DFT results

[DFT-PBEsol] tetragonal ordered Al3Mo0.5W0.5Co2 (#139): bulk modulus = 186 GPa
[DFT-PBEsol] tetragonal YScIn2N4 (#119): bulk modulus = 179 GPa